Simulation summary

r2SCAN+rVV10 shifted to the HSE06 gap predicts that Sr2BiGaS5 (space group Cmc21, orthorhombic) has a long-wavelength refractive index of 2.53, an optical dielectric constant of 6.41, a refractive index n (λ = 589 nm) of 2.71, a long-wavelength Δn of 0.069, a birefringence value (Δn) at λ = 589 nm of 0.082 and a photon energy hν at the 1 per micron onset of direct absorption of 2.73 eV.
r2SCAN+rVV10 shifted to the HSE06 gap gives Cs6PbCl8 (space group R-3, rhombohedral) a long-wavelength refractive index of 1.69, an optical dielectric constant of 2.85, a refractive index n (λ = 589 nm) of 1.72, a long-wavelength Δn of 0.003, a birefringence value (Δn) at λ = 589 nm of 0.003 and an Abbe number of 34.